{"formula": "3C-silicon carbide", "sg": "F-43m, no. 216", "case": "P-for-Si substitution, +1 charge state, 1 × 10²⁰ defects per cm³, at 300 K within the relaxation time approximation, excluding scattering by free carriers", "xc": "r2SCAN + T-matrix and Boltzmann transport", "remark": "this method missed its lab check on dopants that give free carriers; the defect's scattering is probably a little low", "phonon frequency (below which 50% of the heat is carried) [THz]": 5.2, "phonon mean free path (below which 50% of the heat is carried) [nm]": 620}